DFT results

crystal; symmetry; method; result
HfZr4PtS12; C2/m, monoclinic; r2SCAN+D3(BJ); "mean nearest-neighbour (NN) distance of platinum for a coordination number of 6 2.432 Å; mean nearest-neighbour (NN) distance of hafnium for a coordination number of 6 2.530 Å"
TiHfPt2Se8; P2/m, monoclinic; r2SCAN+D3(BJ); "mean nearest-neighbour (NN) distance of platinum for a coordination number of 6 2.536 Å; mean nearest-neighbour (NN) distance of hafnium for a coordination number of 6 2.648 Å"
ScNiPt4; Cmmm, orthorhombic; r²SCAN; mean nearest-neighbour (NN) distance of platinum for a coordination number of 6 2.626 Å
PdPt7Te12; Pm, monoclinic; GGA-PBEsol; "mean nearest-neighbour (NN) distance of platinum for a coordination number of 6 2.673 Å; mean nearest-neighbour (NN) distance of palladium for a coordination number of 6 2.687 Å"